Relaxed structures from a DFT study of these cases:
- tetrakis(ethylmethylamido)hafnium adsorbed on α-cristobalite SiO2(101) with 4.9 single silanols per nm²
- the reaction O-H* + Hf(NEtMe)4 → O-Hf(NEtMe)3* + HNEtMe (Hf(NEtMe)4 = tetrakis(ethylmethylamido)hafnium) on α-cristobalite SiO2(101) with 4.9 single silanols per nm²

They can include metastable forms and reference structures, such as a clean host or a free molecule. Learned potentials proposed many of the starting structures, and made any amorphous part.

A slab (C12H48HfN4O64Si32), relaxed in r2SCAN+rVV10 with the first 40 atoms held:
161
Lattice="12.8567 0 0 -2.0524 12.6918 0 0 0 30" pbc="T T F"
H 7.08 2.814 6
H 3.353 5.987 6
H -0.375 9.16 6
H 8.755 12.333 6
H 1.73 0.184 6.474
H 10.859 3.357 6.474
H 7.132 6.53 6.474
H 3.405 9.703 6.474
O 5.86 1.102 7.332
O 2.133 4.275 7.332
O 11.262 7.448 7.332
O 7.535 10.621 7.332
Si 6.589 2.542 7.355
Si 2.862 5.715 7.355
Si -0.866 8.888 7.355
Si 8.264 12.061 7.355
Si 2.254 0.294 7.843
O 9.266 0.518 7.774
Si 11.383 3.467 7.843
O 5.539 3.691 7.774
Si 7.656 6.64 7.843
O 1.812 6.864 7.774
Si 3.929 9.813 7.843
O 10.942 10.037 7.774
O 0 2.816 7.898
O 9.129 5.989 7.898
O 5.402 9.162 7.898
O 1.675 12.335 7.898
Si 5.232 0.017 8.345
O 2.383 1.84 8.29
Si 1.505 3.19 8.345
O 11.512 5.013 8.29
Si 10.634 6.363 8.345
O 7.785 8.186 8.29
Si 6.907 9.536 8.345
O 4.058 11.358 8.29
O 7.806 2.577 8.414
O 4.078 5.75 8.414
O 0.351 8.923 8.414
O 9.48 12.096 8.414
Si 9.106 1.72 8.853
O 10.406 2.676 8.865
Si 5.376 4.891 8.859
O 6.681 5.845 8.865
Si 1.65 8.073 8.867
O 2.963 9.011 8.86
Si 10.776 11.236 8.853
O -0.779 12.192 8.864
O 5.308 0.648 9.819
O 1.51 3.817 9.832
O 10.673 6.989 9.825
O 6.922 10.169 9.83
O 10.525 10.655 10.336
O 8.921 1.159 10.362
O 5.172 4.341 10.369
O 1.45 7.596 10.401
O 1.738 11.644 11.135
Si 4.557 0.366 11.217
O 9.142 5.341 11.203
Si 9.956 6.746 11.238
O 5.468 8.473 11.228
O -0.009 2.192 11.252
Si 0.831 3.58 11.271
Si 6.248 9.895 11.261
O 3.553 1.609 11.458
O 8.942 7.968 11.525
O -0.139 4.828 11.607
O 5.215 11.092 11.612
Si 9.354 1.378 11.906
Si 5.573 4.513 11.929
Si 11.029 10.859 11.864
Si 1.858 7.842 11.958
O -0.357 10.261 12.047
O 10.813 0.786 12.224
O 7.069 3.967 12.203
O 3.327 7.213 12.222
O -1.743 12.431 12.23
O 9.429 2.944 12.296
O 5.708 0.401 12.375
Si 12.379 1.13 12.396
O 1.984 3.533 12.404
Si 8.624 4.339 12.374
O 5.63 6.073 12.362
O 11.08 6.748 12.4
Si 4.889 7.503 12.401
O 1.969 9.375 12.438
O 7.395 9.913 12.403
Si 1.142 10.802 12.434
Si 3.291 2.615 12.699
Si -0.416 5.942 12.75
Si 8.732 9.049 12.714
Si 4.981 12.255 12.706
O 8.289 0.566 12.827
O 4.544 3.65 12.837
O 9.982 10.064 12.826
O 0.802 6.994 12.86
O 1.274 11.702 13.719
O 8.894 5.079 13.81
O 5.181 8.269 13.827
H 3.111 0.715 13.888
O -0.182 1.785 13.861
O 2.976 1.707 14.004
H 4.834 10.484 14.043
H 0.744 1.716 14.144
H 9.811 5.039 14.122
H 8.684 7.3 14.116
H 6.099 8.228 14.133
O 8.42 8.231 14.092
O -0.752 5.196 14.164
O 4.768 11.449 14.152
H -0.367 4.323 14.301
H 5.812 2.231 14.447
H 8.134 2.699 14.751
H 7.089 11.358 14.856
H 2.22 11.322 15.053
H 9.762 0.884 15.187
H 3.633 9.331 15.241
H 1.901 9.067 15.444
H 4.991 1.117 15.521
C 5.805 1.861 15.477
H 7.468 9.775 15.537
C 8.167 2.23 15.743
C 7.308 10.828 15.782
N 7.083 1.28 15.851
H 10.306 2.377 15.947
C 2.78 9.555 15.878
C 9.53 1.61 15.967
N 2.552 11.012 16.006
H 2.801 0.449 16.099
H 5.503 2.687 16.138
H 8.263 11.221 16.16
H 0.519 10.665 16.353
Hf 4.582 12.116 16.43
H 8.001 3.05 16.462
N 6.254 11.015 16.773
C 1.337 11.2 16.849
H 9.576 1.096 16.931
H 2.966 9.121 16.862
C 0.944 12.647 17.05
H 7.194 8.437 17.281
H 2.078 -0.001 17.639
H 3.77 0.507 17.586
H 5.517 8.56 17.821
H 1.513 10.711 17.808
C 6.54 8.878 18.035
C 6.634 10.402 18.041
H 6.18 1.899 18.255
H 7.665 10.7 18.289
N 4.054 12.512 18.356
H 3.591 10.497 18.761
H 6 10.802 18.833
C 6.174 1.117 19.018
H 6.83 8.469 19.006
H 8.313 1.189 19.297
C 3.601 11.473 19.259
H 5.266 1.269 19.624
H 2.583 11.671 19.627
C 7.408 1.285 19.9
H 4.248 11.365 20.14
H 7.412 2.269 20.375
H 7.447 0.535 20.692

A slab (C12H48HfN4O64Si32), relaxed in r2SCAN+rVV10 with the first 40 atoms held:
161
Lattice="12.8567 0 0 -2.0524 12.6918 0 0 0 30" pbc="T T F"
H 7.08 2.814 6
H 3.353 5.987 6
H -0.375 9.16 6
H 8.755 12.333 6
H 1.73 0.184 6.474
H 10.859 3.357 6.474
H 7.132 6.53 6.474
H 3.405 9.703 6.474
O 5.86 1.102 7.332
O 2.133 4.275 7.332
O 11.262 7.448 7.332
O 7.535 10.621 7.332
Si 6.589 2.542 7.355
Si 2.862 5.715 7.355
Si -0.866 8.888 7.355
Si 8.264 12.061 7.355
Si 2.254 0.294 7.843
O 9.266 0.518 7.774
Si 11.383 3.467 7.843
O 5.539 3.691 7.774
Si 7.656 6.64 7.843
O 1.812 6.864 7.774
Si 3.929 9.813 7.843
O 10.942 10.037 7.774
O 0 2.816 7.898
O 9.129 5.989 7.898
O 5.402 9.162 7.898
O 1.675 12.335 7.898
Si 5.232 0.017 8.345
O 2.383 1.84 8.29
Si 1.505 3.19 8.345
O 11.512 5.013 8.29
Si 10.634 6.363 8.345
O 7.785 8.186 8.29
Si 6.907 9.536 8.345
O 4.058 11.358 8.29
O 7.806 2.577 8.414
O 4.078 5.75 8.414
O 0.351 8.923 8.414
O 9.48 12.096 8.414
Si 1.646 8.066 8.85
Si 9.102 1.717 8.861
O 10.408 2.67 8.866
Si 5.376 4.892 8.854
O 6.683 5.843 8.865
O 2.954 9.014 8.866
Si 10.782 11.24 8.852
O -0.774 12.197 8.864
O 5.261 0.687 9.804
O 1.541 3.823 9.828
O 10.677 6.981 9.83
O 6.93 10.17 9.834
O 1.393 7.507 10.344
O 8.902 1.159 10.371
O 5.169 4.33 10.356
O 10.61 10.677 10.356
Si 4.609 0.382 11.238
O 0.071 2.146 11.218
O 5.525 8.456 11.205
O 1.821 11.629 11.175
Si 0.87 3.555 11.263
O 9.247 5.29 11.253
Si 10.019 6.718 11.272
Si 6.302 9.876 11.295
O 3.553 1.55 11.601
O -0.145 4.759 11.611
O 8.996 7.921 11.595
O 5.274 11.06 11.687
Si 9.37 1.326 11.916
Si 5.639 4.512 11.895
Si 1.929 7.674 11.86
Si 11.092 10.881 11.89
O 3.399 7.032 11.974
O 10.857 0.74 12.133
O 7.121 3.914 12.111
O -0.281 10.296 12.131
O 5.786 0.422 12.336
O 9.468 2.884 12.341
O 5.733 6.059 12.341
Si 4.919 7.464 12.339
O 2.059 9.227 12.295
Si 1.276 10.638 12.346
O -1.669 12.444 12.291
Si 12.4 1.125 12.368
O 2.022 3.548 12.401
Si 8.662 4.281 12.385
O 11.179 6.741 12.4
O 7.479 9.871 12.406
Si 3.342 2.675 12.746
O 4.609 3.678 12.831
Si -0.359 5.88 12.761
O 0.915 6.876 12.845
Si 8.82 9.036 12.762
O 10.056 10.078 12.828
Si 5.005 12.215 12.789
O 8.354 0.498 12.872
O 5.077 8.262 13.722
O -0.241 1.849 13.82
O 8.822 5.005 13.843
O 1.536 11.395 13.771
H 2.471 11.425 14.044
H 3.296 1.018 14.238
H 0.66 1.797 14.168
O 3.02 1.941 14.167
H -0.444 4.21 14.238
H 9.722 5.044 14.192
O -0.663 5.148 14.186
H 8.509 7.359 14.184
O 8.731 8.297 14.202
O 4.48 11.616 14.197
H 3.88 5.773 14.467
H 4.933 7.817 14.614
H 4.889 10.961 14.809
H 6.213 5.9 15.117
H 2.754 6.973 15.076
H 7.098 10.583 15.159
C 3.509 6.246 15.389
H 2.715 9.423 15.406
H 2.069 4.674 15.645
H 6.856 8.935 15.677
H 1.167 8.706 15.825
N 4.618 6.972 16.03
C 6.809 9.969 16.025
C 5.831 6.158 16.115
C 2.836 5.177 16.238
C 1.933 9.405 16.183
H 1.493 10.41 16.208
H 5.751 12.378 16.241
N 5.475 10.309 16.516
H 3.541 4.414 16.573
H 6.623 6.7 16.642
H 5.669 5.219 16.657
H 7.583 10.111 16.794
H 3.329 12.003 16.797
C 5.451 11.676 17.033
H 2.354 5.619 17.112
Hf 4.455 8.651 17.262
N 2.499 9.033 17.471
H -0.207 8.315 17.634
C 4.093 12.081 17.573
H 6.211 11.786 17.824
H 6.172 0.423 17.921
H 3.787 11.449 18.412
H 0.776 7.132 18.499
C 0.41 8.16 18.521
H 4.38 5.769 18.555
C 1.573 9.146 18.579
H 1.172 10.172 18.616
H 6.434 10.089 18.992
N 5.263 8.338 19.102
H 3.057 6.714 19.25
H -0.232 8.277 19.396
C 4.014 6.234 19.471
H 2.135 8.996 19.506
C 6.232 9.259 19.67
H 7.188 8.758 19.877
C 5.016 7.235 20.013
H 3.827 5.442 20.197
H 5.964 6.72 20.238
H 5.873 9.682 20.62
H 4.656 7.633 20.975

A slab (H16O64Si32), relaxed in r2SCAN+rVV10 with the first 40 atoms held:
112
Lattice="12.8567 0 0 -2.0524 12.6918 0 0 0 30" pbc="T T F"
H 7.08 2.814 6
H 3.353 5.987 6
H -0.375 9.16 6
H 8.755 12.333 6
H 1.73 0.184 6.474
H 10.859 3.357 6.474
H 7.132 6.53 6.474
H 3.405 9.703 6.474
O 5.86 1.102 7.332
O 2.133 4.275 7.332
O 11.262 7.448 7.332
O 7.535 10.621 7.332
Si 6.589 2.542 7.355
Si 2.862 5.715 7.355
Si -0.866 8.888 7.355
Si 8.264 12.061 7.355
Si 2.254 0.294 7.843
O 9.266 0.518 7.774
Si 11.383 3.467 7.843
O 5.539 3.691 7.774
Si 7.656 6.64 7.843
O 1.812 6.864 7.774
Si 3.929 9.813 7.843
O 10.942 10.037 7.774
O 0 2.816 7.898
O 9.129 5.989 7.898
O 5.402 9.162 7.898
O 1.675 12.335 7.898
Si 5.232 0.017 8.345
O 2.383 1.84 8.29
Si 1.505 3.19 8.345
O 11.512 5.013 8.29
Si 10.634 6.363 8.345
O 7.785 8.186 8.29
Si 6.907 9.536 8.345
O 4.058 11.358 8.29
O 7.806 2.577 8.414
O 4.078 5.75 8.414
O 0.351 8.923 8.414
O 9.48 12.096 8.414
Si 1.648 8.065 8.845
Si 9.104 1.72 8.857
O 10.408 2.673 8.864
Si 5.374 4.893 8.852
O 6.68 5.845 8.866
O 2.954 9.016 8.865
Si 10.783 11.239 8.85
O -0.774 12.196 8.863
O 5.274 0.667 9.818
O 1.515 3.833 9.825
O 10.667 6.986 9.831
O 6.947 10.141 9.842
O 1.418 7.486 10.332
O 10.617 10.655 10.348
O 8.908 1.162 10.362
O 5.145 4.337 10.351
O 1.807 11.655 11.211
Si 4.618 0.392 11.26
O 0.082 2.178 11.265
Si 0.871 3.592 11.284
O 9.214 5.336 11.279
Si 10.025 6.739 11.286
O 5.516 8.478 11.293
Si 6.314 9.888 11.301
O 3.581 1.575 11.613
O -0.135 4.798 11.648
O 9.008 7.954 11.615
O 5.299 11.097 11.636
Si 1.956 7.677 11.843
Si 9.401 1.347 11.897
Si 5.66 4.484 11.878
Si -1.732 10.885 11.869
O 7.137 3.86 12.015
O 3.415 7.001 11.984
O 10.874 0.723 12.095
O -0.262 10.266 12.116
O 2.125 9.238 12.224
O -1.633 12.45 12.233
O 9.504 2.903 12.319
O 5.778 6.036 12.338
O 5.783 0.405 12.382
Si 12.412 1.117 12.377
O 2.057 3.589 12.382
Si 8.657 4.275 12.376
O 11.181 6.752 12.411
Si 4.929 7.411 12.356
O 7.472 9.884 12.433
Si 1.293 10.617 12.351
O 8.368 0.54 12.849
Si 3.353 2.703 12.755
O 4.641 3.681 12.843
Si -0.331 5.928 12.8
O 0.926 6.944 12.841
Si 8.837 9.079 12.764
O 10.082 10.106 12.832
Si 5.047 12.237 12.759
O 5.051 8.151 13.806
O 1.527 11.292 13.816
O 12.553 1.746 13.864
O 8.836 4.887 13.869
H 8.667 5.824 14.015
H 2.441 11.283 14.135
H 0.588 1.906 14.197
O 3.006 1.991 14.175
O 8.695 8.312 14.197
O 4.677 11.525 14.179
H 3.326 1.094 14.314
O -0.444 5.293 14.279
H 5.078 10.665 14.346
H 11.746 4.618 14.428
H 4.989 7.603 14.59
H 9.321 8.559 14.88

A slab (H16O64Si32), relaxed in r2SCAN+rVV10 with the first 40 atoms held:
112
Lattice="12.8567 0 0 -2.0524 12.6918 0 0 0 30" pbc="T T F"
H 7.08 2.814 6
H 3.353 5.987 6
H -0.375 9.16 6
H 8.755 12.333 6
H 1.73 0.184 6.474
H 10.859 3.357 6.474
H 7.132 6.53 6.474
H 3.405 9.703 6.474
O 5.86 1.102 7.332
O 2.133 4.275 7.332
O 11.262 7.448 7.332
O 7.535 10.621 7.332
Si 6.589 2.542 7.355
Si 2.862 5.715 7.355
Si -0.866 8.888 7.355
Si 8.264 12.061 7.355
Si 2.254 0.294 7.843
O 9.266 0.518 7.774
Si 11.383 3.467 7.843
O 5.539 3.691 7.774
Si 7.656 6.64 7.843
O 1.812 6.864 7.774
Si 3.929 9.813 7.843
O 10.942 10.037 7.774
O 0 2.816 7.898
O 9.129 5.989 7.898
O 5.402 9.162 7.898
O 1.675 12.335 7.898
Si 5.232 0.017 8.345
O 2.383 1.84 8.29
Si 1.505 3.19 8.345
O 11.512 5.013 8.29
Si 10.634 6.363 8.345
O 7.785 8.186 8.29
Si 6.907 9.536 8.345
O 4.058 11.358 8.29
O 7.806 2.577 8.414
O 4.078 5.75 8.414
O 0.351 8.923 8.414
O 9.48 12.096 8.414
Si 9.105 1.719 8.854
O 10.407 2.674 8.864
Si 5.378 4.893 8.853
O 6.68 5.848 8.863
Si 1.651 8.064 8.854
O 2.952 9.021 8.863
Si 10.78 11.238 8.855
O -0.775 12.194 8.863
O 5.244 0.657 9.825
O 1.523 3.832 9.823
O 10.65 7.006 9.823
O 6.924 10.179 9.823
O 8.911 1.149 10.353
O 5.191 4.321 10.353
O 1.46 7.487 10.351
O 10.592 10.671 10.357
O 0.042 2.187 11.237
O 9.17 5.364 11.242
O 5.436 8.542 11.238
Si 4.562 0.431 11.266
Si 0.835 3.6 11.259
Si 9.966 6.775 11.261
Si 6.237 9.951 11.259
O 1.71 11.714 11.254
O 3.559 1.654 11.591
O -0.177 4.817 11.578
O 8.957 7.994 11.583
O 5.231 11.172 11.58
Si 9.37 1.371 11.892
Si 5.647 4.55 11.892
Si 1.916 7.711 11.89
Si 11.046 10.891 11.898
O 10.84 0.765 12.152
O 7.115 3.942 12.164
O 5.766 6.12 12.25
O 3.387 7.109 12.159
O 2.03 9.281 12.245
O -0.342 10.286 12.168
O 9.487 2.939 12.256
O -1.697 12.459 12.266
O 5.72 0.449 12.397
Si 12.387 1.148 12.38
O 1.988 3.62 12.394
Si 8.664 4.321 12.384
O 11.122 6.792 12.393
Si 4.934 7.496 12.38
O 7.391 9.965 12.393
Si 1.208 10.661 12.39
Si 3.319 2.77 12.743
Si -0.41 5.928 12.738
Si 8.718 9.105 12.74
Si 4.993 12.279 12.741
O 8.311 0.591 12.835
O 4.583 3.776 12.833
O 0.856 6.93 12.832
O 9.982 10.109 12.835
O -0.238 1.842 13.838
O 8.908 5.005 13.844
O 5.175 8.18 13.84
O 1.456 11.326 13.855
O -0.757 5.186 14.146
O 4.645 11.541 14.15
H 0.659 1.778 14.191
O 2.973 2.051 14.161
H 9.816 4.964 14.175
H 6.081 8.133 14.175
O 8.367 8.371 14.151
H 2.365 11.287 14.181
H -0.391 4.307 14.29
H 8.755 7.504 14.315
H 5.034 10.674 14.311
H 3.414 1.222 14.37

A slab (C9H39HfN3O64Si32), relaxed in r2SCAN+rVV10 with the first 40 atoms held:
148
Lattice="12.8567 0 0 -2.0524 12.6918 0 0 0 30" pbc="T T F"
H 7.08 2.814 6
H 3.353 5.987 6
H -0.375 9.16 6
H 8.755 12.333 6
H 1.73 0.184 6.474
H 10.859 3.357 6.474
H 7.132 6.53 6.474
H 3.405 9.703 6.474
O 5.86 1.102 7.332
O 2.133 4.275 7.332
O 11.262 7.448 7.332
O 7.535 10.621 7.332
Si 6.589 2.542 7.355
Si 2.862 5.715 7.355
Si -0.866 8.888 7.355
Si 8.264 12.061 7.355
Si 2.254 0.294 7.843
O 9.266 0.518 7.774
Si 11.383 3.467 7.843
O 5.539 3.691 7.774
Si 7.656 6.64 7.843
O 1.812 6.864 7.774
Si 3.929 9.813 7.843
O 10.942 10.037 7.774
O 0 2.816 7.898
O 9.129 5.989 7.898
O 5.402 9.162 7.898
O 1.675 12.335 7.898
Si 5.232 0.017 8.345
O 2.383 1.84 8.29
Si 1.505 3.19 8.345
O 11.512 5.013 8.29
Si 10.634 6.363 8.345
O 7.785 8.186 8.29
Si 6.907 9.536 8.345
O 4.058 11.358 8.29
O 7.806 2.577 8.414
O 4.078 5.75 8.414
O 0.351 8.923 8.414
O 9.48 12.096 8.414
Si 9.102 1.719 8.851
O 10.407 2.671 8.865
Si 5.379 4.894 8.852
O 6.68 5.851 8.862
Si 1.65 8.063 8.855
O 2.952 9.019 8.864
Si 10.78 11.241 8.858
O -0.772 12.191 8.864
O 5.245 0.634 9.834
O 1.543 3.826 9.822
O 10.658 7.004 9.825
O 6.933 10.18 9.822
O 8.866 1.154 10.345
O 5.203 4.331 10.354
O 1.456 7.478 10.351
O 10.587 10.709 10.375
O 0.056 2.177 11.232
O 9.193 5.348 11.242
O 5.427 8.546 11.222
Si 4.572 0.448 11.286
Si 0.863 3.582 11.258
Si 9.987 6.761 11.266
Si 6.239 9.947 11.253
O 1.716 11.731 11.322
O -0.162 4.801 11.548
O 3.593 1.694 11.57
O 8.978 7.979 11.598
O 5.236 11.168 11.578
Si 9.366 1.355 11.87
Si 5.66 4.567 11.89
Si 1.909 7.699 11.891
Si 11.033 10.918 11.92
O 10.836 0.725 12.046
O 7.127 3.952 12.165
O 5.785 6.14 12.245
O 3.387 7.109 12.16
O 2.004 9.269 12.243
O -0.361 10.296 12.183
O 9.496 2.919 12.259
O 5.744 0.456 12.405
Si 12.355 1.17 12.379
O 2.007 3.614 12.396
Si 8.68 4.307 12.381
O 11.141 6.764 12.401
Si 4.933 7.503 12.367
O 7.387 9.939 12.394
Si 1.192 10.654 12.419
O -1.717 12.475 12.35
Si -0.392 5.885 12.727
Si 8.721 9.095 12.744
Si 5.007 12.273 12.742
O 8.332 0.575 12.844
Si 3.353 2.776 12.762
O 4.594 3.82 12.837
O 0.864 6.9 12.841
O 9.969 10.118 12.849
O 12.482 1.963 13.786
O 8.929 4.989 13.844
O 5.169 8.2 13.827
O 1.391 11.24 13.922
H -0.526 4.128 14.085
O -0.71 5.08 14.112
H 6.08 8.17 14.15
O 3.161 2.024 14.151
H 9.845 4.962 14.156
O 8.384 8.357 14.159
H 4.95 10.59 14.218
H 2.291 11.456 14.199
O 4.688 11.516 14.152
H 8.726 7.464 14.28
H 0.064 1.554 14.596
H 10.605 11.927 15.02
H -0.492 11.89 15.148
H 1.563 4.101 15.334
C -1.41 12.16 15.685
H 2.865 5.181 15.801
Hf 2.588 1.625 15.991
N 0.647 0.883 16.076
H 5.301 1.79 16.11
C 2.121 4.481 16.198
H 5.914 0.141 16.254
H 11.416 0.928 16.259
H 12.193 3.306 16.379
H -1.492 11.502 16.56
C 5.279 0.891 16.742
H 1.405 5.046 16.81
N 3.91 0.414 16.896
C 12.304 1.197 16.852
N 2.719 3.383 16.945
H 2.383 11.084 17.056
H 5.345 4.168 17.226
C 12.217 2.655 17.256
H 4.369 5.624 17.44
H 0.718 11.468 17.463
C 1.747 11.824 17.566
H 12.275 0.559 17.748
H 5.739 1.169 17.699
H 11.304 2.833 17.825
H 0.216 2.947 17.868
C 4.643 4.671 17.893
C 3.422 3.791 18.148
H 3.732 2.885 18.677
H 2.726 4.324 18.815
H 5.156 4.887 18.832
C 2.115 11.872 19.045
H 3.158 12.157 19.19
H 1.972 10.893 19.507
H 1.488 12.595 19.57

A slab (C9H39HfN3O64Si32), relaxed in r2SCAN+rVV10 with the first 40 atoms held:
148
Lattice="12.8567 0 0 -2.0524 12.6918 0 0 0 30" pbc="T T F"
H 7.08 2.814 6
H 3.353 5.987 6
H -0.375 9.16 6
H 8.755 12.333 6
H 1.73 0.184 6.474
H 10.859 3.357 6.474
H 7.132 6.53 6.474
H 3.405 9.703 6.474
O 5.86 1.102 7.332
O 2.133 4.275 7.332
O 11.262 7.448 7.332
O 7.535 10.621 7.332
Si 6.589 2.542 7.355
Si 2.862 5.715 7.355
Si -0.866 8.888 7.355
Si 8.264 12.061 7.355
Si 2.254 0.294 7.843
O 9.266 0.518 7.774
Si 11.383 3.467 7.843
O 5.539 3.691 7.774
Si 7.656 6.64 7.843
O 1.812 6.864 7.774
Si 3.929 9.813 7.843
O 10.942 10.037 7.774
O 0 2.816 7.898
O 9.129 5.989 7.898
O 5.402 9.162 7.898
O 1.675 12.335 7.898
Si 5.232 0.017 8.345
O 2.383 1.84 8.29
Si 1.505 3.19 8.345
O 11.512 5.013 8.29
Si 10.634 6.363 8.345
O 7.785 8.186 8.29
Si 6.907 9.536 8.345
O 4.058 11.358 8.29
O 7.806 2.577 8.414
O 4.078 5.75 8.414
O 0.351 8.923 8.414
O 9.48 12.096 8.414
Si 9.102 1.719 8.852
O 10.407 2.67 8.865
Si 5.38 4.894 8.852
O 6.68 5.851 8.862
Si 1.65 8.065 8.856
O 2.953 9.019 8.864
Si 10.778 11.24 8.854
O -0.772 12.19 8.865
O 5.253 0.631 9.835
O 1.539 3.813 9.829
O 10.662 7.001 9.826
O 6.939 10.181 9.821
O 8.868 1.153 10.346
O 5.204 4.334 10.354
O 1.457 7.504 10.362
O 10.568 10.688 10.359
O 9.216 5.324 11.236
O 5.437 8.534 11.209
Si 6.244 9.938 11.248
Si 4.578 0.439 11.285
O 0.051 2.174 11.256
Si 0.871 3.571 11.274
Si 9.994 6.745 11.267
O 1.717 11.723 11.309
O 3.601 1.685 11.57
O -0.142 4.798 11.572
O 8.97 7.948 11.602
O 5.236 11.153 11.573
Si 9.368 1.341 11.874
Si 5.665 4.564 11.889
Si 1.913 7.716 11.903
Si 11.026 10.891 11.899
O 10.837 0.707 12.047
O -0.364 10.266 12.136
O 7.134 3.951 12.156
O 3.39 7.12 12.159
O 9.497 2.902 12.274
O 5.785 6.136 12.253
O 2.012 9.283 12.286
O -1.713 12.446 12.321
O 5.743 0.432 12.411
Si 12.359 1.141 12.384
O 2.016 3.591 12.411
Si 8.688 4.295 12.38
O 11.148 6.757 12.403
Si 4.939 7.503 12.363
O 7.392 9.926 12.389
Si 1.174 10.659 12.405
Si -0.381 5.89 12.74
Si 8.72 9.073 12.741
Si 5.009 12.252 12.744
O 8.331 0.559 12.842
Si 3.368 2.761 12.77
O 4.603 3.812 12.836
O 0.869 6.914 12.848
O 9.975 10.087 12.837
O 12.513 1.871 13.82
O 8.933 4.988 13.84
O 5.177 8.216 13.817
O 1.297 11.295 13.902
O -0.698 5.109 14.138
H 6.087 8.18 14.144
O 3.206 2.002 14.158
H -0.468 4.169 14.157
H 9.846 4.957 14.158
O 8.381 8.345 14.161
H 4.939 10.547 14.19
H 2.18 11.478 14.248
O 4.709 11.484 14.15
H 8.713 7.448 14.281
H 0.095 1.361 14.575
H -0.878 11.423 14.928
H 10.249 11.776 15.026
H 1.442 3.695 15.634
C -1.658 11.834 15.572
N 0.708 0.525 15.942
Hf 2.672 1.212 15.882
H 5.421 1.511 16.317
H 4.076 12.587 16.332
H 2.601 4.788 16.369
H -1.741 11.18 16.448
H 11.564 0.823 16.51
C 1.932 3.946 16.583
H 2.647 10.664 16.662
N 1.986 12.655 16.675
C 5.374 0.531 16.81
H -0.215 2.169 16.849
H 0.908 10.883 16.786
C 12.571 1.077 16.873
N 2.628 2.787 17.12
C 1.866 11.282 17.134
H 1.147 4.296 17.268
H 5.172 3.682 17.708
H 5.661 0.69 17.858
H 4.068 5 18.113
C 12.741 0.6 18.309
C 3.241 3.005 18.418
C 4.396 4.002 18.407
H 10.629 12.205 18.383
C 1.953 11.132 18.65
H 0.855 0.919 18.698
H 3.599 2.04 18.787
H 1.836 10.086 18.939
H 11.963 1.019 18.951
H 2.915 11.477 19.032
H 2.473 3.348 19.13
H 1.165 11.713 19.135
H 4.84 4.08 19.401
